Computed values

We ran r²SCAN+D3(BJ) on TaNbTe₄ (space group P3m1) (4 + 4 superlattice) and found that its volume is 26.8 Å³/atom. When Au₂InSn (space group P-6m2) (3 + 3 superlattice) is calculated with DFT-PBEsol (remark: doubtful: differences from other cells or methods may come from unequal k-meshes, smearings or other settings), the B0 is 90 GPa.